DFT results

[r2SCAN ΔSCF on r2SCAN+rVV10 geometries] a-HfO₂ with OH coverage of 6.7 nm⁻², C atom (in C5HF6O2; bonded to O and 2 C; one of 2 alike) of reacted hexafluoroacetylacetone (enol) (split into C5HF6O2 (on Hf) and H (on O)), 0.84 nm⁻² coverage (remark: not checked against measurements; one small patch, and a learned potential made the glass; other products may be lower): initial-state part of the C 1s shift (relative to C bonded to O and 2 C in gaseous Hhfac, 1.23, 1.43 and 1.54 Å from its heavy neighbours) = -1.03 eV
[r2SCAN ΔSCF] corundum (Al₂O₃), carbon–carbon complex (C(O)–C(Al)), charge +3, atom: C with 3 O at 1.38 to 1.52 Å and 1 C at 1.49 Å, part of the defect (remark: such values missed their lab check): initial-state term of ΔEB(C 1s) (reference: C on the Al site, defect charge +1) = -0.71 eV
[r2SCAN ΔSCF on r2SCAN+rVV10 geometries] bare Ir(111) slab, C atom (in C4H13NSi2; bonded to 3 H and Si; one of 4 alike) of reacted SiMe3(NHSiMe3) (split into C4H13NSi2 (on Ir) and 2 × CH3 (on Ir)), 0.98 nm⁻² coverage (remark: not checked against measurements; other products may be lower): initial-state part of the C 1s shift (relative to C bonded to 3 H and Si in gaseous SiMe3(NHSiMe3), after adding the adsorbate-free surface's work function) = 1.80 eV
[r2SCAN ΔSCF on r2SCAN+rVV10 geometries] bare Cu(111), C atom (in C4H13AlN; bonded to 2 H, N and C) of reacted AlH3(NEtMe2) (split into C4H13AlN (on Cu) and H (on Cu)), coverage 1.14 per nm² (remark: not checked against measurements; other products may be lower): initial-state part of the C 1s shift (relative to C bonded to 2 H, N and C in gaseous AlH3(NEtMe2), after adding the adsorbate-free surface's work function) = 1.13 eV
[r2SCAN ΔSCF on r2SCAN+rVV10 geometries] pristine InP(110), C atom (bonded to H and 2 C) of intact adsorbed acetylacetone (enol), 0.68 nm⁻² coverage (remark: not checked against measurements): initial-state part of the C 1s shift (relative to C bonded to H and 2 C in gaseous Hacac) = 1.36 eV
[r2SCAN ΔSCF on r2SCAN+rVV10 geometries] bare Mo(110) slab, C atom (in C2H5Zn; bonded to 2 H, C and Zn) of the adsorbed product of the step ZnEt2 → ZnEt* + Et*, 0.89 nm⁻² coverage (remark: not checked against measurements; the product may have lower forms): initial-state part of the C 1s shift (relative to C bonded to 2 H, C and Zn in gaseous ZnEt2, after adding the adsorbate-free surface's work function) = 0.55 eV
[r2SCAN ΔSCF on r2SCAN+rVV10 geometries] bare Co(0001) slab, C atom (in C7H10Pt; bonded to 3 H and C) of reacted Pt(MeCp)Me3 (split into C7H10Pt (on Co) and 2 × CH3 (on Co)), 1.19 nm⁻² coverage (remark: not checked against measurements; other products may be lower): initial-state part of the C 1s shift (relative to C bonded to 3 H and C in gaseous Pt(MeCp)Me3, after adding the adsorbate-free surface's work function) = 1.04 eV
[r2SCAN ΔSCF on r2SCAN+rVV10 geometries] bare W(110) slab, C atom (in C6H15NSi; bonded to 3 H and C; one of 3 alike) of reacted SiH3(NiPr2) (split into C6H16NSi (on W) and H (on W)), 0.88 nm⁻² coverage (remark: not checked against measurements; other products may be lower): C 1s XPS shift, initial-state part (ref. C bonded to 3 H and 1 C in SiH₃(NiPr₂) gas, Φ of adsorbate-free surface added) = 1.31 eV
[r2SCAN ΔSCF on r2SCAN+rVV10 geometries] bare Ru(0001) slab, C atom (in C4H12N2Si; bonded to 3 H and N; one of 4 alike) of reacted SiH2(NMe2)2 (split into C4H13N2Si (on Ru) and H (on Ru)), 0.99 nm⁻² coverage (remark: not checked against measurements; other products may be lower): initial-state part of the C 1s shift (relative to C bonded to 3 H and N in gaseous SiH2(NMe2)2, after adding the adsorbate-free surface's work function) = 1.21 eV
[r2SCAN ΔSCF on r2SCAN+rVV10 geometries] pristine RuAl(110), C atom (in C14H17Ru; bonded to 3 H and C; one of 2 alike) of reacted Ru(EtCp)2 (split into C14H17Ru (on Al and Ru) and H (on Ru)), 1.00 nm⁻² coverage (remark: not checked against measurements; other products may be lower): initial-state part of the C 1s shift (relative to C bonded to 3 H and C in gaseous Ru(EtCp)2, after adding the adsorbate-free surface's work function) = 1.30 eV
[PBEsol ΔSCF on HSE06 geometries] SiO₂/4H-SiC (polar faces, model 3), C atom (bonded to 4 Si at 1.82 to 1.87 Å; 2.6 Å from the defect's centre; 1.5 Å into the 4H-SiC from the interface at the Si face (0001) of 4H-SiC) at a C dangling bond (backed by three Si, a C adatom on the hollow site) (charge 0; spin moment 1 μB; 0.4 Å into the amorphous SiO2 from the interface at the Si face (0001) of 4H-SiC) in a stack (remark: atoms' shifts narrowly missed their lab check; one small model of the interface): C 1s binding energy shift due to initial-state effects, relative to the line averaged over the 4H-SiC interior before the defect is introduced = -0.60 eV, final-state contribution to the C 1s core-level shift relative to the mean line inside defect-free 4H-SiC = 0.10 eV
[r2SCAN ΔSCF on r2SCAN+rVV10 geometries] pristine TiN(100), C atom (bonded to 2 H, C and Al; one of 2 alike) of intact adsorbed AlEt3, 0.86 nm⁻² coverage (remark: not checked against measurements): initial-state part of the C 1s shift (relative to C bonded to 2 H, C and Al in gaseous AlEt3, after adding the adsorbate-free surface's work function) = -0.17 eV
[r2SCAN ΔSCF on r2SCAN+rVV10 geometries] a-SiO₂ with OH coverage of 4.1 nm⁻², C atom (in a molecule with no bond to the surface; bonded to O and 2 C) of intact adsorbed acetone, 0.69 nm⁻² coverage (remark: not checked against measurements; one small patch, and a learned potential made the glass; the surface is metastable, as it has a lower form; at best metastable, as a reacted form is lower): initial-state part of the C 1s shift (relative to C bonded to O and 2 C in gaseous acetone) = 1.47 eV
[r2SCAN ΔSCF on r2SCAN+rVV10 geometries] clean Ge(100)-p(2×2) with buckled dimers, C atom (bonded to 3 H and O) of intact adsorbed MeOH, 0.78 nm⁻² coverage (remark: not checked against measurements): initial-state part of the C 1s shift (relative to C bonded to 3 H and O in gaseous MeOH) = 1.57 eV
[r2SCAN ΔSCF on r2SCAN+rVV10 geometries] bare monoclinic-phase ZrO₂ (1̄11) substrate, C atom (in C4F4; bonded to F and C, and to O of the surface) of reacted hexafluorobutadiene (split into C4F4 (on O and Zr) and 2 × F (on Zr)), 0.75 nm⁻² coverage (remark: not checked against measurements; other products may be lower): ΔBE_initial-state(C 1s) vs. C bonded to 2 F and C in C₄F₆(g) = 0.67 eV
[r2SCAN ΔSCF on r2SCAN+rVV10 geometries] pristine NiAl(110), C atom (bonded to 3 H and Si; one of 2 alike) of intact adsorbed SiMe2(NMe2)2, 1.08 nm⁻² coverage (remark: not checked against measurements): initial-state part of the C 1s shift (relative to C bonded to 3 H and Si in gaseous SiMe2(NMe2)2, after adding the adsorbate-free surface's work function) = 2.01 eV